Simulation summary

We ran r2SCAN on AcBiOS2 (P4/nmm, no. 129) and found that its theoretical band gap is 1.11 eV.
When the Mg-Ir-Cu compound Mg4Ir3Cu (I4/mmm, no. 139) is calculated with r2SCAN, the formation energy is -0.29 eV/atom.
We ran r2SCAN on FeHC5O4 (C2/m, no. 12) and found that its sunlight absorbed by an opaque piece is 86 %, its daylight through a 10 nm film is 90 %, its width of hyperbolic range is 0.14 eV and its mean interband ε2 from 800 to 2500 nm is 2.5.
When Sc6SiTe3S2 (C2/m, no. 12) is calculated with r2SCAN, the theoretical band gap with spin-orbit coupling is 0.00 eV.